First-principles data

Crystal, Space group, Method, Result
titanium silver nitride (Ti₄AgN₂), Cmcm, DFT-r2SCAN, nearest neighbours (Ti–N) 2.05 Å; nearest neighbours (Ti–Ag) 2.63 Å
francium cerium zinc telluride (FrCeZnTe₃), Cmcm, r2SCAN+rVV10, "band centre from the valence band top (filled shells, Te 5s) -10.97 eV; electrons per atom (filled shells, Te 5p) 4.8; band centre from the valence band top (filled shells, Te 5p) -2.29 eV"
Pt2NiAl, Cmmm, DFT-r2SCAN, plasma frequency 5.20 eV; rms Fermi velocity 4.99 ×10⁵ m/s; resistivity times mean free path 10.2 ×10⁻¹⁶ Ω m²; lowest plasma frequency 4.55 eV; highest plasma frequency 6.11 eV; resistivity times mean free path along best axis 8.33 ×10⁻¹⁶ Ω m²
Ge₇Si₂₅, P1, r2SCAN shifted to the HSE06 gap, refractive index at long wavelengths 3.40; electronic permittivity 11.6; refractive index at 589 nm 3.88; birefringence at long wavelengths 0.004; birefringence at 589 nm 0.012; onset of direct absorption at 1 per μm 2.53 eV
chromium rhodium nitride (Cr₂RhN), P6̄m2, DFT-r2SCAN, field gradient Vzz (N) -0.88 ×10²¹ V/m²; field gradient's asymmetry (N) 0.58; quadrupole coupling size (N) 0.433 MHz; highest NQR line (N) 0.387 MHz
SrNi₂P₂O₈, P1̄, r2SCAN+U, distance to the next valence band of its spin 0.06 eV
Ba₂PdZn₆ intermetallic, P3̄m1, DFT-r2SCAN, field gradient Vzz (Ba) 0.37 ×10²¹ V/m²; field gradient's asymmetry (Ba) 0.00; quadrupole coupling size (Ba) 2.11 MHz; highest NQR line (Ba) 1.05 MHz; field gradient Vzz (Pd) 0.88 ×10²¹ V/m²; field gradient's asymmetry (Pd) 0.00
LaPd₄Al₆ intermetallic, P6̄m2, DFT-r2SCAN, mean Bader charge (La) 1.54 e; mean Bader charge (Pd) -2.63 e; mean Bader charge (Al) 1.50 e
cesium lead cadmium telluride (Cs₂PbCd₂Te₄), C2/m, r2SCAN+rVV10, energy above hull 0.0 meV/atom; cohesive energy 2.77 eV/atom; density 5.83 g/cm³; formation energy with spin-orbit coupling -0.821 eV/atom
lithium platinum silicide (Li₄Pt₃Si), R32, DFT-r2SCAN, reflectance (450 nm) 48 %; reflectance (550 nm) 50 %; reflectance (633 nm) 50 %; reflectance (650 nm) 50 %
Ca₂PdAu₆ intermetallic, P3̄m1, DFT-r2SCAN, reflectance (450 nm) 56 %; reflectance (550 nm) 58 %; reflectance (633 nm) 60 %; reflectance (650 nm) 61 %
PtI₄O₁₂, P1̄, r2SCAN+rVV10, volume 14.6 Å³ per atom